Simulation summary

DFT-PBE predicts that Cs2MgGeSe4 [C2] has a calculated least direct gap of 1.97 eV.
DFT-HSE06 gives Mg2TaN3 [C2/m] a calculated least direct gap of 2.57 eV, a density of 7.26 g/cm³ and an energy above competing phases of -193 meV/atom.